According to PBEsol ΔSCF on r2SCAN+rVV10 geometries, a Cl atom (bonded to Hf; Cl-Hf 2.34 Å; one of 2 alike) of intact adsorbed HfCl4 on amorphous SiO2 with 2.1 OSiMe3 and 2.1 OH per nm² (coverage 0.69 per nm²) (remark: its lab check passed, but had no case like this; one small patch, and a learned potential made the glass; the surface is metastable, as it has a lower form) has a Cl 2p3/2 binding energy (referenced to the vacuum level of the adsorbate-free surface, calibrated to one measured line) of 203.62 eV.
According to HSE06, Nb on the Al site in AlSb (remark: a further charge may be stable; a charge may not be stable) has a highest stable charge state of 1 e.
At the r2SCAN level, the recoil ejection of HfF from the surface of bare amorphous HfO2 plus 0.8 HF/nm² (whole HfF group kicked along the outward surface normal, 5 Hf–O bonds to the surface, group's Hf atom 2.00 Å below the topmost atom, 1.19 nm² cell, 0 K) (remark: not checked against measurements; a learned potential made the glass) shows an energy to remove a neutral HfF fragment to infinity without any relaxation of 19.28 eV.
At the r2SCAN+rVV10 level, a single Pt atom adsorbed at an A-type, square-microfaceted step of Au(111) shows a step attachment energy at the ascending step edge, relative to the terrace (negative if bound to the step) of -1.164 eV.
At the r2SCAN ΔSCF on r2SCAN+rVV10 geometries level, a C atom (in C3H8N; bonded to 3 H and C) of the adsorbed product of the step Zr(NEtMe)4 → Zr(NEtMe)3* + NEtMe* on clean TiN(100) (0.86 nm⁻² coverage) (remark: not checked against measurements; the product may have lower forms; the hole is probably overscreened in this small cell) shows a core-level C 1s binding-energy shift (relative to C bonded to 3 H and C in gaseous Zr(NEtMe)4, after adding the adsorbate-free surface's work function) of -1.48 eV and a final-state (screening) part of the C 1s shift (relative to C bonded to 3 H and C in gaseous Zr(NEtMe)4, after adding the adsorbate-free surface's work function) of -1.76 eV.
At the rev-vdW-DF2 level, the reaction Ru(cymene)(tmm)* → Ru(cymene)* + tmm* on Ru(0001) precovered with 5.0 H per nm² (1.59 nm² cell, cymene: p-cymene, tmm: trimethylenemethane) (remark: this method missed its lab check on clean surfaces' barriers; the search may have missed a lower arrangement of the layer; any barrier to entering the layer is left out; DFT didn't follow the whole path) shows a transition-state energy relative to the gas-phase reactant of -0.72 eV.
According to HSE06, F on the O site paired with Ca on the Al site in α-Al2O3 (R-3c) (lowest-energy configuration for each charge state) (remark: not checked against measurements) has a thermodynamic transition level ε(0/-2) relative to the valence band maximum at a hydrostatic volumetric strain of -1.5% of 7.731 eV, a thermodynamic transition level ε(0/-2) relative to the valence band maximum at a hydrostatic volumetric strain of +1.5% of 7.602 eV, an ε(0/-2) − E_VBM at -2% biaxial (001) strain of 7.764 eV, an ε(0/-2) − E_VBM at +2% biaxial (001) strain of 7.273 eV, a thermodynamic transition level (0/-2) relative to the valence band maximum, uniaxial stress along [100] giving -1% strain, energetically preferred orientation of 7.689 eV and a thermodynamic transition level (0/-2) relative to the valence band maximum, uniaxial stress along [100] giving +1% strain, energetically preferred orientation of 7.598 eV.
At the LAK on r2SCAN geometries level, an In atom (bonded to 5 O; 3.64 Å from the defect) at interstitial H (charge +1; as a hydroxyl; nearest metals Ga at 2.4 Å, Ga at 2.5 Å, In at 2.5 Å, Ga at 2.6 Å and In at 2.8 Å) in amorphous InGaO_x (In/Ga = 1/2) (remark: such values missed their lab check, which had only other elements; a learned potential made the glass) shows a C_Q(¹¹⁵In) of -97 MHz.
At the r2SCAN ΔSCF level, C on the B site paired with Al on the B site in h-BN (at the measured lattice, charge +1, atom: Al with 4 N at 1.74 to 2.04 Å, part of the defect) (remark: such values missed their lab check, which had only other elements) shows an Al 2p core-level binding energy shift relative to substitutional Al on the B site in charge state 0 of 1.29 eV, an initial-state term of ΔEB(Al 2p) (reference: Al on the B site, defect charge 0) of 1.30 eV and a final-state relaxation contribution to the Al 2p BE shift (reference: Al on the B sublattice at charge 0) of -0.01 eV.
According to r2SCAN, mode I cleavage on (100) in BaF2 (Fm-3m) (fluorite structure, the atoms of one plane divided between the two faces, both surfaces F-terminated) (remark: this cut was chosen for its relaxed work, and a flat one may break fewer bonds) has a cleavage stress σ at an opening of 0.15 Å (unrelaxed) of 5.19 GPa, a cleavage stress σ at an opening of 0.3 Å (unrelaxed) of 8.81 GPa, a cleavage stress σ at an opening of 0.45 Å (unrelaxed) of 11.0 GPa, a cleavage stress σ at an opening of 0.6 Å (unrelaxed) of 12.1 GPa, a cleavage stress σ at an opening of 0.71 Å (unrelaxed) of 12.3 GPa and a cleavage stress σ at an opening of 0.8 Å (unrelaxed) of 12.2 GPa.
At the rev-vdW-DF2 level, the band of the bend of SiH bonded to three Si (10 modes per cell) at the reacting site before the step Si-H* + MoOCl4 → Si-MoOCl3* + HCl on H-passivated Si(100)-2×1 surface made up of H–Si–Si–H dimers (A_cell = 1.2 nm²) shows an intensity-weighted ⟨ν̃_harm⟩ of 592 1/cm.
According to RPBE on r2SCAN+rVV10 geometries, an orthorhombic (Pca2_1) HfO2(001) ferroelectric capacitor with Pt(111) electrodes at zero bias (8 cation monolayers, single-domain state, abrupt contacts to face-centred cubic Pt strained onto the film, P defined relative to centrosymmetric cubic fluorite) (remark: the same calculation in HSE06 missed its lab check; the electrode is strained by up to 6.2%; an electrode reconstructed) has a depth of the valence-band maximum below the electrode Fermi level (P toward the interface) of 1.29 eV.
At the rev-vdW-DF2 level, O2 adsorbed on Rh(100) (remark: this method missed its lab check on binding energies) shows a harmonic-oscillator adsorption free energy at 10 Pa, 200 °C of -0.73 eV, a harmonic-oscillator adsorption free energy at 10 Pa, 300 °C of -0.49 eV and a harmonic-oscillator adsorption free energy at 10 Pa, 400 °C of -0.25 eV.
According to r2SCAN with semicore states, a Ga atom (bonded to 4 O at 1.81 to 1.88 Å) in amorphous GaZnO_x (Ga/Zn = 5/1) (defect-free, melt-quenched sample 8) (remark: such values missed their lab check; a learned potential made the glass; the sign means little, as η is near 1) has a nuclear quadrupole coupling constant C_Q of ⁷¹Ga of 10.7 MHz.
According to DD-PBE0, H_i defect in amorphous In-Sn-Zn oxide, cation ratio In:Sn:Zn = 1:1:1 (avg. over sites) (remark: a learned potential made the glass; not checked against measurements; leaves out levels buried in the valence band, so may be too shallow; some of its traps are shallow in r2SCAN, and may ionise in a larger cell) has a filled KS level relative to the conduction band edge, charge state -1, as a hydroxyl next to two trapped electrons of -1.36 eV.
At the r2SCAN with half a core hole level, a hydroxyl's O at interstitial H (charge +1) in amorphous In-Ga-Zn oxide (In:Ga:Zn = 4:1:1) (remark: such values missed their lab check; a learned potential made the glass; some sites aren't minima in HSE06; some sites include a lasting rearrangement of the glass) shows an average shift in the center of gravity of the O K-edge absorption relative to the same atom without the defect (6 sites with 2 In and 1 Zn nearest neighbors) of 1.46 eV and an O K-edge XANES centre-of-gravity shift relative to the defect-free host at the same atom, averaged over the 11 sites coordinated by 3 In of 1.46 eV.
At the RPBE//rev-vdW-DF2 level, the elementary step Mo(CH2CHCHCH2)3* + * → Mo(CH2CHCHCH2)2* + CH2CHCHCH2* on Mo(110) (remark: this method puts whole depositions too far uphill) shows an energy change of the surface reaction, each species adsorbed on its own of -0.56 eV.
According to r2SCAN on HSE06 geometries, S on O's site next to Zn on Ga's site in β-Ga2O3 (C2/m) (charge 0, spin 1/2, on the Ga site with 4 O at a mean 1.84 Å and the O site with 3 Ga at a mean 1.91 Å, about Cs symmetry, nucleus: O with 3 Ga at 1.84 to 1.94 Å, 3.08 Å from the atom with the most spin, mean of 2 alike) (remark: this charge is never the stable one) has an oxygen-17 quadrupole coupling constant (QCC) of 6.71 MHz and a ∫(ρ↑ − ρ↓) dV over the atom's Voronoi cell of 0.021 electrons.
According to r2SCAN with half a core hole, an O atom (of a hydroxyl; neighbours In at 2.09 Å (which has 5 O), In at 2.19 Å (6 O); H at 0.985 Å; 0.98 Å from the defect) at interstitial H (charge +1; as a hydroxyl; nearest metals In at 2.5 Å, In at 2.7 Å, In at 2.7 Å, In at 2.9 Å and Ga at 2.9 Å) in amorphous oxide with a metal composition of In:Ga:Zn = 3:2:1 (broadened by 1 eV, energy scale aligned to the experimental peak of ZnO) (remark: not checked against measurements; a learned potential made the glass) has a peak absorption cross section at the oxygen K edge (1st peak out of 2) of 0.74 Mb and an O K-edge absorption cross section at the 2nd of 2 peaks of 1.66 Mb.
At the HSE06 level, Ru on the Zr site in monoclinic ZrO2 (charge 0, spin 1, about C1 symmetry, nucleus: Ru with 6 O at 1.89 to 2.17 Å, part of the defect and with the most spin) (remark: transition-metal guests' couplings missed their lab check; the orbital term is left out, and may be large) shows a one third of the trace of the ¹⁰¹Ru hyperfine tensor of 74.4 MHz and a ¹⁰¹Ru uniaxial hyperfine parameter (A∥ − A_iso)/2 of -20.1 MHz.
At the RPBE//r2SCAN+rVV10 level, the etch step (*N)2(*NH)SiH + HF(g) + HF(g) → (*N)(*NH)SiHF + *NH + HF(g) (HF breaking the Si-N back bond (to *N), with a second HF as the proton's relay) on (0001) β-Si3N4 bearing 6.0 Si-H bonds and 6.0 NH groups per nm² (1.50 nm² slab model) (remark: r2SCAN+rVV10 missed its lab check on barriers; a better way to the gas may need less) shows an overall activation energy (maximum energy rise from any state to any later state, desorption included) of 1.10 eV.
At the r2SCAN level, an O atom (bonded to 3 In; 3.08 Å from the defect) at an O vacancy (charge 0; the missing O was bonded to 2 In and 2 Zn; nearest metals In at 1.6 Å, Zn at 1.9 Å, In at 2.2 Å, Zn at 2.7 Å and In at 3.8 Å) in amorphous In-Zn oxide (In:Zn = 5:1) (remark: such values missed their lab check; a learned potential made the glass; it may ionize in a larger cell) shows a ¹⁷O quadrupole coupling C_Q (eQV_zz/h) of 4.74 MHz and a η (EFG) of 0.34.
According to HSE06, an In-site vacancy paired with N on the O site in InGaZnO4 (P2/m) (Ga and Zn ordered in rows, charge -1, spin 1/2, on the In site with 6 O at a mean 2.19 Å and the O site with 1 Ga and 3 In at a mean 2.15 Å, about C1 symmetry, nucleus: O with 1 N at 1.35 Å, 1 Zn at 2.10 Å and 1 In at 2.31 Å, part of the defect, 1.35 Å from the atom with the most spin) (remark: this charge is never the stable one) has a Np↑ − Np↓ in the atom's PAW sphere of 0.204 electrons.
According to PBEsol ΔSCF on HSE06 geometries, an In atom (bonded to 6 O at 2.05 to 2.49 Å; 2.5 Å from the defect's centre; 1.5 Å into the amorphous InGa3Zn2O8 from the interface) at an O vacancy with added 2 H (charge +2; 0.1 Å into the amorphous Al2O3 from the interface) in a stack of non-crystalline Al2O3 layer over a non-crystalline InGa3Zn2O8 underlayer (remark: atoms' shifts narrowly missed their lab check; one small model of the interface; includes a wider rearrangement of the stack) has an In 3d CLS vs. mean BE inside defect-free a-InGa3Zn2O8 of 0.59 eV, an In 3d binding energy shift due to initial-state effects, relative to the line averaged over the interior of the amorphous InGa3Zn2O8 before the defect is introduced of 0.52 eV and an In 3d binding energy shift arising from final-state effects, relative to the average line inside the amorphous InGa3Zn2O8 in the absence of the defect of 0.07 eV.
According to r2SCAN, fluorine incorporated in place of oxygen in the amorphous In2O3 network (fluorine incorporated as fluoride, binding three indium atoms at 2.17, 2.41 and 2.60 Å, defect charge +1) (remark: a learned potential made the glass) has a highest harmonic vibrational frequency of the defect atoms (host fixed) of 328 1/cm and a net charge on that F (Bader partitioning) of -0.80 e.
At the rev-vdW-DF2 level, the reaction SiH2I2* → SiH2I* + I* on Ni-terminated δ-Ni2Si(100) (axes b < a < c) precovered with 13.4 Si per nm² (1.05 nm² cell) (remark: this method missed its lab check on clean surfaces' barriers; the surface itself rearranges; the saddle is mainly another motion than the bond's breaking; it binds differently on the clean surface) shows a difference in gas-referenced transition-state energy between the covered and clean surfaces (covered − clean) of 1.94 eV.
According to harmonic transition-state theory on RPBE//rev-vdW-DF2, the reaction Ru(Me-amd)2(CO)2* → Ru(Me-amd)(CO)2* + Me-amd* on Al-terminated RuAl(100) precovered with 13.6 H per nm² (1.61 nm² cell, Me-amd: N,N'-dimethylacetamidinate) (remark: the barrier may be far too high, as the path may not begin at the reactant's lowest pose; DFT didn't follow the whole path; may be too fast, as any rise to the separated fragments isn't counted) has a log10 k_fwd (s⁻¹) at 200 °C of 2.3, a log10 k_fwd (s⁻¹) at 300 °C of 4.2 and a log10 k_fwd (s⁻¹) at 400 °C of 5.5.
At the rev-vdW-DF2 level, the band of the Mo-O stretch of O bonded to Mo (one mode per cell) at the reacting site after the step MoO2Cl2 → MoO2Cl* + Cl* on Pt(111) with no preadsorbed species (A_cell = 1.1 nm²) (remark: the product may have lower forms) shows an average length of the stretching bonds of 1.692 Å.
At the r2SCAN level, F on the N site paired with Al on the Ga site in GaN (charge state 0) (remark: such values missed their lab check) shows an initial-state chemical shift of the nitrogen 1s binding energy for one atom 3.7 Å from the centre of the defect, referenced to the perfect lattice of 0.09 eV, an initial-state chemical shift of the nitrogen 1s binding energy for one atom 3.9 Å from the centre of the defect, referenced to the perfect lattice of -0.22 eV, an initial-state chemical shift of the nitrogen 1s binding energy for one atom 4.4 Å from the centre of the defect, referenced to the perfect lattice of 0.34 eV, an initial-state chemical shift of the nitrogen 1s binding energy for one atom 4.6 Å from the centre of the defect, referenced to the perfect lattice of -0.18 eV and an initial-state chemical shift of the nitrogen 1s binding energy for one atom 4.7 Å from the centre of the defect, referenced to the perfect lattice of -0.28 eV.
According to r2SCAN on HSE06 geometries, an Ir interstitial in 4H-SiC (4H polytype, charge 0, spin 1/2, about C1 symmetry, nucleus: C with 4 Si at 1.88 to 1.90 Å, 3.01 Å from the atom with the most spin) (remark: in a test radical the isotropic part was over 25% off the all-electron value) has a ¹³C Fermi contact term a of 24.0 MHz and a b(¹³C) (where A∥ = a + 2b) of 2.77 MHz.
According to r2SCAN with HSE06 band edges, Sc on the Zn site in MgZnO2 (Pmc21) (ordered structure, atoms exchanged with the bulk elements) (remark: not checked against measurements) has an E_form (EF at midgap) of -5.17 eV and a favored charge state for the Fermi level at the gap center of 1 e.
At the G0W0@ωB97X-D3(BJ)//ωB97X-D3(BJ) level, gaseous Zr(OMe)4(NH3) (name: amminetetramethoxozirconium) (remark: not checked against measurements) shows a binding energy of the occupied level numbered 7 from the HOMO, degenerate sets counted once of 14.7 eV, a binding energy of the occupied level numbered 8 from the HOMO, degenerate sets counted once of 14.8 eV, a binding energy of the occupied level numbered 9 from the HOMO, degenerate sets counted once of 15.0 eV, a binding energy of the occupied level numbered 10 from the HOMO, degenerate sets counted once of 15.0 eV, a binding energy of the occupied level numbered 11 from the HOMO, degenerate sets counted once of 15.2 eV and a binding energy of the occupied level numbered 12 from the HOMO, degenerate sets counted once of 17.5 eV.